DFT results

| formula | system | method | remark | result |
|---|---|---|---|---|
| Y₂O₃ glass | one H2 molecule, at one cell's bottleneck, in a ring of 5 Y and 5 O atoms, centred 1.3 Å from the nearest atom of the undisturbed glass, closest contact H to O 1.81 Å | PBE0-D3(BJ) on r²SCAN+rVV10 geometries | not checked against measurements; a learned potential made the glass; bonds of the glass change; for the intact gas, which may also react with the glass | overall permeation barrier along the optimal minimum-energy path (MEP) through the glass, referenced to the isolated gas species 1.35 eV; activation energy for diffusion, from the most stable site to the top of the easiest path through the glass 1.47 eV |
| As-substituted γ-InSe (R3m, 6.25% As on the Se site, 1.1×10²¹ cm⁻³) | bulk van der Waals crystal, ordered neutral dopants on the site next to 3 In in the layer's lower half along z, lattice fixed at undoped-host r2SCAN+rVV10 values, 3m site, without spin-orbit coupling | HSE06 on r²SCAN+rVV10 geometries | not checked against measurements; another form is close in energy, and other methods may prefer it | Fermi level penetration into the valence band (rigid bands of the pure host, same hole density) 0.481 eV; N(EF) of the undoped host with rigid bands at the same hole concentration 3.9e+21 per eV per cm³ |